First-principles data

* scandium yttrium nitride ScYN2 [P-3m1]: r2SCAN meta-GGA mean atomic volume 13.1 Å³ per atom
* vanadium aluminum germanide V6AlGe [Pm-3]: r²SCAN+rVV10 (remark: doubtful) total magnetic moment per atom 0.31 μB per atom
* Zr2TaNb5S12 [P1]: DFT (PBEsol) (remark: doubtful: the gap is so narrow that the bands may be inverted) harmonic mean of the directional hole effective masses 2.419 m0
* magnesium titanium nitride MgTiN2 [R-3m]: PET-OMAD-S (machine-learned potential) mean atomic volume 9.7 Å³ per atom